Calculated properties

[PBEsol] SrAgCrSe₃ (P2₁/m), neutral Sr vacancy defect (VSr), 24-atom cell (remark: doubtful: the moment doesn't fit the electron count, so bands are partly filled on this k-mesh): net μ_spin per cell = 10.69 μB, maximum local spin moment = 2.876 μB
[MACE-MPA-0 (machine-learned potential)] CrB-type YGe (Cmcm), (100) facet, 6.4 Å film: γ_surf = 1.39 J m⁻²
[r²SCAN] Mn2ZnC (P63/mmc), N substituting for C, 25% N: DOS near EF (about ±0.4 eV) = 0.405 states/eV per atom, spin polarisation in the vicinity of the Fermi level = -28.67 %, net μ_spin per cell = 18.34 μB, maximum local spin moment = 2.550 μB
[LDA] TaMo₂B₂ (P4/mbm) (remark: doubtful: it includes the strain energy of another functional's geometry): formation energy per atom = -0.49 eV/atom
[CAM-B3LYP] ordered Hf₀.₂₅Zr₀.₅Ti₀.₂₅SO (C2): computed Eg = 4.11 eV
[TM] ordered HfS₀.₇₅Se₀.₇₅Te₀.₅ (P3m1), neutral Hf vacancy defect (VHf) (site 1 of 4), 36-atom cell: DOS near EF (about ±0.4 eV) = 0.347 states/eV per atom
[WC] Sr₃Ti₂AlO₉ (P3̄m1), neutral O vacancy defect (VO) (next to 2 Ti), 45-atom cell: DOS near EF (about ±0.4 eV) = 0.264 states/eV per atom
[rVV10] Bi₄Sb₂S₂Te₇ (P1), 2D sheet, 2 layers (remark: doubtful): EA = 5.02 eV
[rev-vdW-DF2] HfTiSnSe₃S₃ (Cm): computed Eg = 0.16 eV
[PET-MAD-S 1.6 (machine-learned potential)] SrNiS₃ (P6₃/mmc): average volume per atom = 19.9 Å³ per atom
[WC] Ta₂Nb₄MoW₅ (Cm): DOS near EF (about ±0.4 eV) = 0.728 states/eV per atom
[PBEsol] Ba2LiAg3In3Ge (P-4m2): computed Eg = 0.00 eV